{"compound": "hexagonal gallium nitride", "system": "B–N complex (B_Ga–N_i), charge 0, Cs symmetry, local vibrational mode: the 3rd highest of 10", "method": "r2SCAN", "share of the mode's kinetic energy (on an N 1.66 Å from the defect's B)": 0.28, "share of the mode's kinetic energy (on the defect's B)": 0.24, "share of the mode's kinetic energy (on the defect's N)": 0.16, "share of the mode's kinetic energy (on an N 1.36 Å from the defect's N)": 0.08, "share of the mode's kinetic energy (on an N 1.64 Å from the defect's B, the higher in share of 2 such)": 0.07, "share of the mode's kinetic energy (on an N 1.64 Å from the defect's B, the lower in share of 2 such)": 0.07}
{"compound": "3C-SiC", "space_group": "F-43m", "system": "Al on Si's site next to interstitial H, 3C polytype, charge 0, Cs symmetry, local vibrational mode: the 2nd highest of 3, a bend or wag of H across its bond to C", "method": "r2SCAN", "share of the mode's kinetic energy (on the defect's H)": 0.93, "share of the mode's kinetic energy (on a C 1.10 Å from the defect's H)": 0.03, "share of the mode's kinetic energy (on the defect's Al)": 0.03, "angle of the motion from a ⟨100⟩ direction (for the defect's H) [degrees]": 0}